Calculated properties

the transition state of the gas-phase ligand exchange W(CH3)6 + Si2H6 → WH(CH3)5 + CH3SiH2SiH3, singlet path
functional: ωB97X-D3(BJ)
length of the W-C bond being cleaved: 2.57 Å
Mayer bond order (MBO) of the W–C bond being broken: 0.36
length of the Si-H bond being cleaved: 1.79 Å
Mayer bond order (MBO) of the Si–H bond being broken: 0.24
length of the developing tungsten–hydrogen bond: 1.71 Å
forming-bond W-H Mayer BO: 0.64